{"compound": "CuRuAl2", "space_group": "P4/mmm", "system": "superlattice period 3 + 3", "method": "HSE06", "density of states N(E) averaged over approximately E_F ± 0.4 eV [states/eV per atom]": 0.257}
{"compound": "LaPdAl2", "space_group": "Cmcm", "method": "r2SCAN-L", "density of states N(E) averaged over approximately E_F ± 0.4 eV [states/eV per atom]": 0.758}
{"compound": "Li4SiGeTe6", "space_group": "Pmm2", "system": "2 + 2 superlattice", "method": "HSE06", "heat of formation [eV atom⁻¹]": -0.61}
{"compound": "Sb2S2Te", "system": "sheet", "method": "r2SCAN+D3(BJ)", "EA [eV]": 4.79}
{"compound": "powellite (CaMoO4)", "method": "LDA", "remark": "doubtful: it includes the strain energy of another functional's geometry", "heat of formation [eV atom⁻¹]": -2.89, "lab value": "formation enthalpy = -1546 kJ/mol (tetragonal, 298 K)"}
{"compound": "Mo6AlPt", "space_group": "Pm-3", "system": "1 + 1 superlattice", "method": "PBEsol", "volume [Å3/atom]": 15.1}
{"compound": "Rb2HfF4Br2", "space_group": "C2/m", "method": "HSE06", "volume [Å3/atom]": 26.3}
{"compound": "Zr2CoNiGe2", "space_group": "Pmc2_1", "system": "superlattice period 1 + 1", "method": "HSE06", "volume [Å3/atom]": 15.3}